DFT results

GGA-PBEsol predicts that CsLiMgS2(100) (I-4m2, tetragonal) (4.2 Å slab) has a surface energy of 0.5 J/m2. HSE predicts that a neutral missing rhodium atom (v_Rh) in La2Rh3Ge (R-3m, rhombohedral) (24-atom supercell) has a density of states within about 0.4 eV of the Fermi level of 0.432 states/eV per atom. GGA-PBEsol gives K2Zn2ScInCl12 (C2, monoclinic) a formation energy of -1.6 eV/atom. r²SCAN+D4 gives a neutral missing cadmium atom (v_Cd) in a sheet of CdI2 (36-atom supercell) an electron affinity of 6.7 eV. TPSS predicts that a neutral missing germanium atom (v_Ge) (site 4 of 7) in SnGe7Si4 (Pm, monoclinic) (24 atoms per supercell, pure elements as reference) (remark: doubtful: it includes the strain energy of another functional's geometry) has a formation energy of 2.3 eV. PET-OMat-S (machine-learned potential) gives a neutral indium antisite on the cobalt site (In_Co) in InCoTiS3 (P2_1/m, monoclinic) (36 atoms per supercell, pure elements as reference) a formation energy of 1.5 eV. r²SCAN predicts that Co2NiAl4(11-20) (R3m, rhombohedral) (5.4 Å slab) has a work function of 4.2 eV. DFT-LDA predicts that the (001) surface of IrNi (I41/amd) (11.2 Å film) has a work function of 5.3 eV. GGA-PBEsol predicts that an arsenic substitutional on silicon (As_Si) (site 1 of 3) in Ti4Si3Ge (P2/m, monoclinic) (x_As = 16.7%) has a density of states within about 0.4 eV of the Fermi level of 0.625 states/eV per atom. GGA-PBEsol predicts that Si5CGe4 (Cm) has a lattice constant a of 19.66 Å, a lattice constant b of 3.728 Å and a lattice constant c of 5.305 Å. r²SCAN-L gives HfNb5C4 (P-1, triclinic) a density of states within about 0.4 eV of the Fermi level of 0.444 states/eV per atom. DFT-LDA gives Ga6NPAs4 (Cm, monoclinic) a calculated gap between filled and empty levels of 0.000 eV. GGA-PBEsol gives a cadmium substitutional on nickel (Cd_Ni) in L12 Ni3Fe (Pm-3m, cubic) (1 in every 24 substituted) (remark: doubtful) a net spin moment of the cell of 36.61 μB. rev-vdW-DF2 gives a vanadium substitutional on niobium (next to 2 Au and 12 Nb) in Nb3Au2 (I4/mmm, tetragonal) (1 in every 15 substituted) a density of states within about 0.4 eV of the Fermi level of 0.683 states/eV per atom. HSE predicts that a mercury substitutional on aluminum (Hg_Al) (6-fold site) in Pt2Al3 (P-3m1, trigonal) (1 in every 18 substituted) has a density of states within about 0.4 eV of the Fermi level of 0.174 states/eV per atom. PET-OMat-S (machine-learned potential) gives Mn2AlSi (P4/mmm) (remark: without LO-TO splitting) a highest zone-center phonon of 347 cm-1. LAK predicts that a bismuth substitutional on tellurium (Bi_Te) (next to 2 Hf and 1 Zr) in a sheet of HfZrS2Te2 (x_Bi = 25%) has a work function of 5.2 eV. HSE predicts that Zr3PtNi2Zn3(10-10) (P-62m, hexagonal) (12.0 Å slab) has a work function of 3.8 eV. r²SCAN+SOC gives a neutral Sb interstitial in LaPt3Sb (I4mm) (25-atom cell) a density of states within about 0.4 eV of the Fermi level of 0.449 states/eV per atom. HSE gives SrMgPt2Zn (I-4m2, tetragonal) a density of states within about 0.4 eV of the Fermi level of 0.285 states/eV per atom. GGA-PBEsol gives CsRbLiDyBr6 (Pmmm, orthorhombic) a density of 4.411 g/cm³, a mean distance to the nearest neighbour of 2.946 Å, a lattice constant a of 5.537 Å, a lattice constant b of 7.661 Å, a lattice constant c of 7.698 Å and a mean distance from Rb to its 12 nearest neighbours of 3.856 Å. r²SCAN gives a germanium substitutional on arsenic (Ge_As) (site 1 of 2) in Ga5As3Se3 (Pmm2, orthorhombic) (1 in every 12 substituted) a substitution energy of 1.4 eV. r²SCAN predicts that Sc4SiGe3O14 (P1, triclinic) has a hole mass (harmonic mean over directions) of 1.692 m_e and an energy of mixing from Sc2Si2O7 and Sc2Ge2O7 in the P21/c structure of 3.825 meV/atom. HISS predicts that a neutral iridium antisite on the platinum site (Ir_Pt) in W2Ir9Pt (P4/mmm, tetragonal) (48-atom supercell) has a density of states within about 0.4 eV of the Fermi level of 0.407 states/eV per atom.